tetragonal ordered AlP0.4As0.2Sb0.4 in I-4m2 by DFT (LDA) → ΔHf -0.34 eV atom⁻¹
Ga5PAs3Sb in Imm2 by DFT-r2SCAN → ΔHf -0.40 eV atom⁻¹
cubic Ba2AlTaO6 in Fm-3m by DFT-PBEsol → ΔHf -3.12 eV atom⁻¹
CaSnC4N4S4 in C2 by DFT-r2SCAN → ΔHf -0.22 eV atom⁻¹
rhombohedral Sr2CdCu in R3m by DFT (LDA) (remark: doubtful: it includes the strain energy of another functional's geometry) → ΔHf -0.10 eV atom⁻¹
TiNiCu2 in P4/nmm by optPBE-vdW → ΔHf -0.20 eV atom⁻¹
orthorhombic Sr2CoIrIn4 in Amm2 by DFT-r2SCAN → ΔHf -0.33 eV atom⁻¹
trigonal ordered Sr0.5Ca0.5PtGa in P-3m1 by vdW-DF (remark: doubtful: it includes the strain energy of another functional's geometry) → ΔHf -0.93 eV atom⁻¹
trigonal InAl2NAs2 in P3m1 by DFT-PBEsol → ΔHf -0.24 eV atom⁻¹
TiPt5P in P4/mmm by DFT-PBEsol → ΔHf -0.71 eV atom⁻¹
tetragonal Al2HfZn3 in P4/mmm by DFT-r2SCAN → ΔHf -0.06 eV atom⁻¹
trigonal BaMgNa2V2O8 in P-3 by DFT (LDA) → ΔHf -2.88 eV atom⁻¹
monoclinic Sr4SnPbO8 in C2/m by DFT-PBEsol → ΔHf -2.28 eV atom⁻¹
orthorhombic ordered Al0.8Ga0.2P0.8As0.2 in Imm2 by DFT-HSE06 (remark: doubtful: it includes the strain energy of another functional's geometry) → ΔHf -0.67 eV atom⁻¹
orthorhombic Ca2CdNi2 in Immm by DFT-HSE06 → ΔHf -0.16 eV atom⁻¹
trigonal In2GaNSb2 in P3m1 by DFT (LDA) (remark: doubtful: it includes the strain energy of another functional's geometry) → ΔHf 0.15 eV atom⁻¹
cubic OsGe in P213 by TM → ΔHf -0.01 eV atom⁻¹
AgYTe2 in R3m by r²SCAN+SOC → ΔHf -0.86 eV atom⁻¹
hexagonal Mg3Y3PdSi2 in P-62m by PET-OMat-S (machine-learned potential) → ΔHf -0.68 eV atom⁻¹
orthorhombic TaNbAsBi in Pmm2 by DFT-r2SCAN → ΔHf -0.10 eV atom⁻¹
orthorhombic CsAuHgTe2 in Cmme by DFT-HSE06 → ΔHf -0.58 eV atom⁻¹
tetragonal Ti4W in I4/m by DFT-r2SCAN → ΔHf 0.04 eV atom⁻¹
MgZn2F6 in P-31m by vdW-DF-cx → ΔHf -2.86 eV atom⁻¹
tetragonal VGeP in P4/nmm by N12 → ΔHf -0.49 eV atom⁻¹